DFT results

TiF<sub>4</sub>* + H* → TiF<sub>3</sub>* + HF* on γ-TiAl(110) (Al termination) | harmonic transition-state theory on optB88-vdW//rev-vdW-DF2 (remark: the same calculation in rev-vdW-DF2 missed its lab check on barriers) | log10 of the forward rate constant in s⁻¹ (200 °C, per site at unit coverages): -15.2 | log10 of the forward rate constant in s⁻¹ (300 °C, per site at unit coverages): -10.1 | log10 of the forward rate constant in s⁻¹ (400 °C, per site at unit coverages): -6.5 | log10 of the backward rate constant in s⁻¹ (300 °C, per site at unit coverages): 11.5
reaction OH* → H* + O* on Si-terminated tetragonal MoSi2(112) precovered with 12.1 O per nm², slab area 1.24 × 10⁻¹⁴ cm² per cell | harmonic transition-state theory on RPBE//rev-vdW-DF2 (remark: the surface itself rearranges; the layer rearranges into a higher form than its reference, and a lower one may exist; the layer has a lower arrangement that the search missed; the barrier may be too high, as the path starts above the reactants' lowest state; may include a further rebuilding of the surface) | log10 of the forward rate constant in s⁻¹ (200 °C): -7.4 | log10 of the forward rate constant in s⁻¹ (300 °C): -3.9 | log10 of the forward rate constant in s⁻¹ (400 °C): -1.4 | log10 of the backward rate constant in s⁻¹ (300 °C, per site at unit coverages): 2.6
the reaction WF* → W* + F* on Si-terminated tetragonal WSi2(112) | harmonic transition-state theory on rev-vdW-DF2 (remark: this method missed its lab check on barriers) | log10 of the forward rate constant in s⁻¹ (200 °C): 1.4 | log10 of the forward rate constant in s⁻¹ (300 °C): 3.3 | log10 of the forward rate constant in s⁻¹ (400 °C): 4.7 | log10 of the backward rate constant in s⁻¹ (300 °C, per site at unit coverages): 7.9
CC(O)CHCO(a) → OCCHCO(a) + C(a) on the ruthenium (10-11) surface | harmonic transition-state theory on RPBE//rev-vdW-DF2 | log10 of the forward rate constant in s⁻¹ (200 °C): 9.2 | log10 of the forward rate constant in s⁻¹ (300 °C): 10.1 | log10 of the forward rate constant in s⁻¹ (400 °C): 10.7 | log10 of the backward rate constant in s⁻¹ (300 °C, per site at unit coverages): 1.8
reaction Mo((CH3)3CN)2(N(CH3)2)2* + H* → Mo((CH3)3CN)2(N(CH3)2)* + HN(CH3)2* on Mo(111) | harmonic transition-state theory on optB88-vdW//rev-vdW-DF2 (remark: the same calculation in rev-vdW-DF2 missed its lab check on barriers; only an estimate, as no saddle converged) | log10 of the forward rate constant in s⁻¹ (200 °C, per site at unit coverages): 12.5 | log10 of the forward rate constant in s⁻¹ (300 °C, per site at unit coverages): 12.6 | log10 of the forward rate constant in s⁻¹ (400 °C, per site at unit coverages): 12.6 | log10 of the backward rate constant in s⁻¹ (300 °C, per site at unit coverages): 1.0
H<sub>2</sub>* + F* → HF* + H* on Ir(111) (7.8 F/nm² precoverage), slab area 1.03 × 10⁻¹⁴ cm² per cell | harmonic transition-state theory on optB88-vdW//rev-vdW-DF2 (remark: the same calculation in rev-vdW-DF2 missed its lab check on clean surfaces' barriers; an adsorbed state may be short-lived; may be too fast, as any rise to the separated fragments isn't counted) | log10 of the forward rate constant in s⁻¹ (200 °C, per site at unit coverages): 11.4 | log10 of the forward rate constant in s⁻¹ (300 °C, per site at unit coverages): 11.5 | log10 of the forward rate constant in s⁻¹ (400 °C, per site at unit coverages): 11.7
C<sub>2</sub>H<sub>4</sub>* → 2 CH<sub>2</sub>* on Al-terminated RuAl(100) | harmonic transition-state theory on r2SCAN+rVV10//rev-vdW-DF2 (remark: the same calculation in rev-vdW-DF2 missed its lab check on barriers) | log10 of the forward rate constant in s⁻¹ (200 °C): -9.8 | log10 of the forward rate constant in s⁻¹ (300 °C): -5.7 | log10 of the forward rate constant in s⁻¹ (400 °C): -2.8 | log10 of the backward rate constant in s⁻¹ (300 °C, per site at unit coverages): 1.2 | log10 of the reaction probability per collision from the gas (300 °C): -15.3
C<sub>2</sub>H<sub>2</sub>* → 2 CH* on Si-terminated Mo<sub>3</sub>Si(110) | harmonic transition-state theory on r2SCAN+rVV10//rev-vdW-DF2 (remark: the same calculation in rev-vdW-DF2 missed its lab check on barriers) | log10 of the forward rate constant in s⁻¹ (200 °C): 2.8 | log10 of the forward rate constant in s⁻¹ (300 °C): 4.7 | log10 of the forward rate constant in s⁻¹ (400 °C): 6.0 | log10 of the backward rate constant in s⁻¹ (300 °C, per site at unit coverages): 7.6 | log10 of the reaction probability per collision from the gas (300 °C): 0.0
CH<sub>3</sub>N(CH<sub>2</sub>)CH<sub>2</sub>CH(CH<sub>3</sub>)O(ads) → CH<sub>3</sub>N(CH)CH<sub>2</sub>CH(CH<sub>3</sub>)O(ads) + H(ads) on the Ni(111) surface | harmonic transition-state theory on rev-vdW-DF2 (remark: this method missed its lab check on barriers) | log10 of the forward rate constant in s⁻¹ (200 °C): 8.0 | log10 of the forward rate constant in s⁻¹ (300 °C): 8.9 | log10 of the forward rate constant in s⁻¹ (400 °C): 9.6 | log10 of the backward rate constant in s⁻¹ (300 °C, per site at unit coverages): 6.1
the reaction CH3C(CH2)(CH3)NH2* → CH3C(CH)(CH3)NH2* + H* on Cu(111) | harmonic transition-state theory on r2SCAN+rVV10//rev-vdW-DF2 (remark: the same calculation in rev-vdW-DF2 missed its lab check on barriers) | log10 of the forward rate constant in s⁻¹ (200 °C): 2.8 | log10 of the forward rate constant in s⁻¹ (300 °C): 4.6 | log10 of the forward rate constant in s⁻¹ (400 °C): 5.9 | log10 of the backward rate constant in s⁻¹ (300 °C, per site at unit coverages): 7.7
RhCl(CO)<sub>2</sub>(ads) → Rh(CO)<sub>2</sub>(ads) + Cl(ads) on the Rh(111) surface | harmonic transition-state theory on rev-vdW-DF2 (remark: this method missed its lab check on barriers) | log10 of the forward rate constant in s⁻¹ (200 °C): 10.1 | log10 of the forward rate constant in s⁻¹ (300 °C): 10.5 | log10 of the forward rate constant in s⁻¹ (400 °C): 10.8 | log10 of the backward rate constant in s⁻¹ (300 °C, per site at unit coverages): 8.9 | log10 of the reaction probability per collision from the gas (300 °C): 0.0
Ir(C<sub>2</sub>H<sub>4</sub>)(CO)<sub>3</sub>* → Ir(CO)<sub>3</sub>* + C<sub>2</sub>H<sub>4</sub>* on Al/Ir-terminated IrAl(110) | harmonic transition-state theory on optB88-vdW//rev-vdW-DF2 (remark: the same calculation in rev-vdW-DF2 missed its lab check on barriers; the barrier may be too low, as DFT didn't follow the whole path; the barrier may be far too high, as the path may not begin at the reactant's lowest pose) | log10 of the forward rate constant in s⁻¹ (200 °C): 6.8 | log10 of the forward rate constant in s⁻¹ (300 °C): 8.0 | log10 of the forward rate constant in s⁻¹ (400 °C): 8.9 | log10 of the backward rate constant in s⁻¹ (300 °C, per site at unit coverages): 4.0
CN* dissociation to C* and N* on the Ni/Si termination of NiSi(111) | harmonic transition-state theory on RPBE//rev-vdW-DF2 | log10 of the forward rate constant in s⁻¹ (200 °C): -7.4 | log10 of the forward rate constant in s⁻¹ (300 °C): -4.2 | log10 of the forward rate constant in s⁻¹ (400 °C): -1.9
reaction Zr(CH3)* → Zr* + CH3* on Si-terminated ZrSi2(021) (axes c < a < b) | harmonic transition-state theory on optB88-vdW//rev-vdW-DF2 (remark: the same calculation in rev-vdW-DF2 missed its lab check on barriers; an earlier saddle may be higher) | log10 of the forward rate constant in s⁻¹ (200 °C): 8.7 | log10 of the forward rate constant in s⁻¹ (300 °C): 9.1 | log10 of the forward rate constant in s⁻¹ (400 °C): 9.4 | log10 of the backward rate constant in s⁻¹ (300 °C, per site at unit coverages): 7.6
the reaction SiF* → F* + Si* on Si-terminated Mo5Si3(110) | harmonic transition-state theory on optB88-vdW//rev-vdW-DF2 (remark: the same calculation in rev-vdW-DF2 missed its lab check on barriers; the saddle has no imaginary mode on a rigid slab) | log10 of the forward rate constant in s⁻¹ (200 °C): 1.3 | log10 of the forward rate constant in s⁻¹ (300 °C): 3.2 | log10 of the forward rate constant in s⁻¹ (400 °C): 4.6 | log10 of the backward rate constant in s⁻¹ (300 °C, per site at unit coverages): 8.1
splitting of surface-bound Al(N(CH<sub>3</sub>)<sub>2</sub>)I into adsorbed Al(N(CH<sub>3</sub>)<sub>2</sub>) and one iodine adatom on an Al<sub>3</sub>Ti(110) slab terminated by aluminum | harmonic transition-state theory on r2SCAN+rVV10//rev-vdW-DF2 (remark: the same calculation in rev-vdW-DF2 missed its lab check on barriers) | log10 of the forward rate constant in s⁻¹ (200 °C): 0.5 | log10 of the forward rate constant in s⁻¹ (300 °C): 2.6 | log10 of the forward rate constant in s⁻¹ (400 °C): 4.1 | log10 of the backward rate constant in s⁻¹ (300 °C, per site at unit coverages): 9.7
Co–CH<sub>3</sub>C(O)CHC(CH<sub>2</sub>)O bond cleavage, Co(CH<sub>3</sub>C(O)CHC(CH<sub>2</sub>)O)* → Co* + CH<sub>3</sub>C(O)CHC(CH<sub>2</sub>)O*, on Co/Si-terminated CoSi (100) | harmonic transition-state theory on r2SCAN+rVV10//rev-vdW-DF2 (remark: the same calculation in rev-vdW-DF2 missed its lab check on barriers; the energy of spin polarization is rev-vdW-DF2's; may be too high, as its change with spin is borrowed; DFT didn't follow the whole path; the slab's lower magnetic state isn't used) | log10 of the forward rate constant in s⁻¹ (200 °C): -1.8 | log10 of the forward rate constant in s⁻¹ (300 °C): 0.9 | log10 of the forward rate constant in s⁻¹ (400 °C): 2.7 | log10 of the backward rate constant in s⁻¹ (300 °C, per site at unit coverages): 6.6
cyclo[C(CH<sub>2</sub>)CHCHCHCH]* to cyclo[C(CH)CHCHCHCH]* + H* over Ni-terminated δ-Ni<sub>2</sub>Si(100) (axes b < a < c) | harmonic transition-state theory on RPBE//rev-vdW-DF2 | log10 of the forward rate constant in s⁻¹ (200 °C): 0.1 | log10 of the forward rate constant in s⁻¹ (300 °C): 2.3 | log10 of the forward rate constant in s⁻¹ (400 °C): 4.0 | log10 of the backward rate constant in s⁻¹ (300 °C, per site at unit coverages): 7.4 | log10 of the reaction probability per collision from the gas (300 °C): -4.3
CH<sub>3</sub>NH(ads) → CH<sub>2</sub>NH(ads) + H(ads) on TiSi(210) (Si termination, b < c < a setting) | harmonic transition-state theory on r2SCAN+rVV10//rev-vdW-DF2 (remark: the same calculation in rev-vdW-DF2 missed its lab check on barriers) | log10 of the forward rate constant in s⁻¹ (200 °C): 3.6 | log10 of the forward rate constant in s⁻¹ (300 °C): 5.2 | log10 of the forward rate constant in s⁻¹ (400 °C): 6.3 | log10 of the backward rate constant in s⁻¹ (300 °C, per site at unit coverages): 8.2
reaction Sc(cyclo[C(CH2)CHCHCHCH])(MeCp)2* → Sc(MeCp)2* + cyclo[C(CH2)CHCHCHCH]* on Al/Sc-terminated Al3Sc(111) | harmonic transition-state theory on RPBE//rev-vdW-DF2 (remark: a bond is so stretched that an adsorbate may be little more than its pieces; the path may rise further; the path may not begin at the reactant's pose; only an estimate, as no saddle converged) | log10 of the forward rate constant in s⁻¹ (200 °C): 13.0 | log10 of the forward rate constant in s⁻¹ (300 °C): 13.1 | log10 of the forward rate constant in s⁻¹ (400 °C): 13.1
reaction AlCpCl* → AlCl* + (Cp)* on Al/Rh-terminated RhAl(110) | harmonic transition-state theory on RPBE//rev-vdW-DF2 | log10 of the forward rate constant in s⁻¹ (200 °C): 11.3 | log10 of the forward rate constant in s⁻¹ (300 °C): 11.7 | log10 of the forward rate constant in s⁻¹ (400 °C): 12.0 | log10 of the backward rate constant in s⁻¹ (300 °C, per site at unit coverages): 9.6
reaction Ti(NH3)CpCl2* → Ti(HCl)(NH2)CpCl* on N/Ti-terminated TiN(100) | harmonic transition-state theory on r2SCAN+rVV10//rev-vdW-DF2 (remark: the same calculation in rev-vdW-DF2 missed its lab check on barriers; only an estimate, as no saddle converged) | log10 of the forward rate constant in s⁻¹ (200 °C): -14.3 | log10 of the forward rate constant in s⁻¹ (300 °C): -9.3 | log10 of the forward rate constant in s⁻¹ (400 °C): -5.8
cleavage of chlorine from surface-bound AlH(CH<sub>3</sub>)Cl, with AlH(CH<sub>3</sub>) and Cl both staying adsorbed, on θ-CuAl<sub>2</sub>(001) terminated by aluminum | harmonic transition-state theory on rev-vdW-DF2 (remark: this method missed its lab check on barriers) | log10 of the forward rate constant in s⁻¹ (200 °C): 10.5 | log10 of the forward rate constant in s⁻¹ (300 °C): 10.9 | log10 of the forward rate constant in s⁻¹ (400 °C): 11.2 | log10 of the backward rate constant in s⁻¹ (300 °C, per site at unit coverages): 11.8 | log10 of the reaction probability per collision from the gas (300 °C): 0.0
W(OH)F<sub>4</sub>(ads) → WOF<sub>4</sub>(ads) + H(ads) on the W(110) surface | harmonic transition-state theory on r2SCAN+rVV10//rev-vdW-DF2 (remark: the same calculation in rev-vdW-DF2 missed its lab check on barriers) | log10 of the forward rate constant in s⁻¹ (200 °C): 6.6 | log10 of the forward rate constant in s⁻¹ (300 °C): 7.7 | log10 of the forward rate constant in s⁻¹ (400 °C): 8.4 | log10 of the backward rate constant in s⁻¹ (300 °C, per site at unit coverages): -0.3